First-principles data

At the DFT-PBEsol level, a neutral nitrogen monovacancy (next to 2 Hf, 1 Nb and 3 Ti) in hafnium titanium niobium nitride HfTi2NbN4 [P-1, No. 2] (32-atom cell) (remark: doubtful: the cells may differ in a second way, such as a distortion that only some of them made, so their differences needn't come from the stated change) shows a DOS near E_F (about ±0.4 eV) of 0.401 states/eV per atom.
At the DFT (r2SCAN) level, Ir shows a DOS near E_F (about ±0.4 eV) of 0.930 states/eV per atom.
According to DFT (r2SCAN), an indium dopant on a silver site in Au-Ag compound AuAg2 [P-3m1, No. 164] (25% In) has a DOS near E_F (about ±0.4 eV) of 0.272 states/eV per atom.
At the DFT (LDA) level, an iodine dopant on a selenium site (site 2 of 2) in Hf2SSe2Te [P3m1, No. 156] (25% I) shows a DOS near E_F (about ±0.4 eV) of 0.270 states/eV per atom.
At the PBE+SOC level, the gallium selenide GaSe [P63/mmc, No. 194] shows a DOS near E_F (about ±0.4 eV) of 0.301 states/eV per atom.
According to LDA (VWN), a neutral interstitial lithium atom in 1T-TiSe2 (27-atom cell) has a DOS near E_F (about ±0.4 eV) of 0.363 states/eV per atom.
According to RPBE, a barium dopant on a lanthanum site (next to 2 C) in In2La6CO [P4/mmm, No. 123] (3.33% Ba) has a DOS near E_F (about ±0.4 eV) of 0.655 states/eV per atom.
At the PW91 level, a carbon dopant on a boron site in AlB2-type YB2 (6.25% C) shows a DOS near E_F (about ±0.4 eV) of 0.310 states/eV per atom.
According to DFT (LDA), Sn substituting for Ta in TiTaNbC3 [P3m1] (1 in 4) has a DOS near E_F (about ±0.4 eV) of 0.307 states/eV per atom.
At the DFT-PBEsol level, HfTaC2 [R-3m] shows a DOS near E_F (about ±0.4 eV) of 0.245 states/eV per atom.
At the PBE+D3(BJ) level, beta-tin Si shows a DOS near E_F (about ±0.4 eV) of 0.385 states/eV per atom.
According to DFT-PBEsol, an oxygen dopant on a nitrogen site in zirconium nitride ZrN [P-3m1, No. 164] (1 in 18) has a DOS near E_F (about ±0.4 eV) of 0.395 states/eV per atom.
At the DFT (r2SCAN) level, a neutral Sc vacancy in Sc3TiN4 [Pm-3m] (32-atom cell) shows a DOS near E_F (about ±0.4 eV) of 0.106 states/eV per atom.
According to DFT-PBE, Cl substituting for Br in K2OsBr6 [Fm-3m] (1 in 24) has a DOS near E_F (about ±0.4 eV) of 0.441 states/eV per atom, a DOS spin polarization near E_F of -68.12 %, a net spin magnetization integrated over the cell of 8 μ_B and a maximum local spin moment of 1.320 μ_B.
At the DFT-PBEsol level, Ga2AlAsSb2 [F222] shows a DOS near E_F (about ±0.4 eV) of 0.367 states/eV per atom.
According to DFT-PBEsol, a cobalt dopant on a nickel site (6-fold site) in La-Fe-Ni compound LaFeNi4 [P-6m2, No. 187] (8.33% Co) has a DOS near E_F (about ±0.4 eV) of 1.110 states/eV per atom, a DOS spin polarization near E_F of -52.75 %, a net spin magnetization integrated over the cell of 12.36 μ_B and a maximum local spin moment of 2.522 μ_B.
According to DFT-PBEsol, O substituting for C in Ti3C2Si [P63/mmc] (1 in 16) has a DOS near E_F (about ±0.4 eV) of 0.325 states/eV per atom.
According to DFT-PBEsol, a fluorine dopant on an oxygen site (next to 1 Si) in MoSiO4 [Cmmm, No. 65] (12.5% F) (remark: doubtful: the cells may differ in a second way, such as a distortion that only some of them made, so their differences needn't come from the stated change) has a DOS near E_F (about ±0.4 eV) of 0.234 states/eV per atom.
At the r2SCAN+rVV10 level, a gallium dopant on an aluminum site (site 1 of 2) in Al4Ti8CN3 [P-3m1, No. 164] (25% Ga) shows a DOS near E_F (about ±0.4 eV) of 0.416 states/eV per atom.
At the PBE+D3(BJ) level, Mg5Pb [R32] (remark: doubtful) shows a DOS near E_F (about ±0.4 eV) of 0.473 states/eV per atom.
According to TPSS, Ti2W2C3Si [P-3m1, No. 164] has a DOS near E_F (about ±0.4 eV) of 0.396 states/eV per atom.
According to DFT-PBE, Cu substituting for Ni (site 4 of 4) in Co2PtNi9 [P4/mmm] (11.1% Cu) has a DOS near E_F (about ±0.4 eV) of 1.447 states/eV per atom, a DOS spin polarization near E_F of -64.97 %, a net spin magnetization integrated over the cell of 8.464 μ_B and a maximum local spin moment of 1.788 μ_B.
At the DFT-PBEsol level, a neutral monovacancy in Os [P63/mmc, No. 194] (36-atom cell) (remark: doubtful) shows a DOS near E_F (about ±0.4 eV) of 0.624 states/eV per atom.
According to DFT (LDA), a tungsten dopant on a molybdenum site (next to 5 Ge and 4 Si) in MoGeSi [Pmn21, No. 31] (12.5% W) has a DOS near E_F (about ±0.4 eV) of 0.126 states/eV per atom.
At the r2SCAN+rVV10 level, an iodine dopant on a sulfur site (site 1 of 4) in molybdenum rhenium sulfide Mo3ReS8 [Pmm2, No. 25] (1 in 16) (remark: doubtful) shows a DOS near E_F (about ±0.4 eV) of 0.172 states/eV per atom.
According to LAK, the Au-Cu-Sn compound AuCuSn2 [P3m1, No. 156] has a DOS near E_F (about ±0.4 eV) of 0.339 states/eV per atom.
According to DFT-PBEsol, a lead dopant on a gallium site in ordered Ga0.5Al0.5 [R-3m, No. 166] (1 in 25) has a DOS near E_F (about ±0.4 eV) of 0.389 states/eV per atom.
At the DFT (r2SCAN) level, Zr2Mo2C3Si [P63mc] shows a DOS near E_F (about ±0.4 eV) of 0.360 states/eV per atom.
According to DFT-PBE, η-Ta2N3 [Pnma, No. 62] has a DOS near E_F (about ±0.4 eV) of 0.268 states/eV per atom.
At the DFT (r2SCAN) level, the hafnium titanium niobium silicide HfTi2NbSi8 [Pm, No. 6] shows a DOS near E_F (about ±0.4 eV) of 0.339 states/eV per atom.
At the DFT-PBEsol level, the Ir-Pd compound IrPd3 [Pm-3m, No. 221] shows a DOS near E_F (about ±0.4 eV) of 1.428 states/eV per atom, a shear modulus (VRH average) of 97.57 GPa, a Young's modulus (Voigt–Reuss–Hill average) of 259.0 GPa, a highest Γ-point phonon frequency of the simulation cell of 231.7 cm^-1, a directionally averaged bare plasma frequency of 7.809 eV and a direction-averaged ρλ of 4.429 10⁻¹⁶ Ω m².
At the DFT-PBE level, B2 ScAl [Pm-3m] shows a DOS near E_F (about ±0.4 eV) of 0.515 states/eV per atom.